Calculated properties

compound	symmetry	functional	remark	enthalpy of formation [eV atom⁻¹]
monoclinic BaNbP2O8	C2/m	optB86b-vdW	doubtful: it includes the strain energy of another functional's geometry	-2.69
trigonal ZrSc2Al9	P-3m1	r²SCAN	-	-0.50
monoclinic Ba5AsP7	Cm	WC	doubtful: it includes the strain energy of another functional's geometry	-0.84
tetragonal Rh4Ni2AlIn5	I4/mmm	MACE-MPA-0 (machine-learned potential)	-	-0.40
hexagonal CsZnP	P63/mmc	TM	-	-0.38
orthorhombic Al5N2Sb3	Imm2	BEEF-vdW	-	-0.27
SrLuPt2Ga2	P-3m1	MACE-MPA-0 (machine-learned potential)	-	-1.00
tetragonal LaCu2GeSi	I4mm	SevenNet-l3i5 (machine-learned potential)	-	-0.58
TiNi2As2	P-3m1	LDA	-	-0.56
tetragonal Mg2AgAlTe4	I-42m	r²SCAN	-	-0.75
Re3S5Te	Cm	HSE06+D3(BJ)	-	-0.39
orthorhombic Zn3S2Se	Immm	HSE06	-	-0.61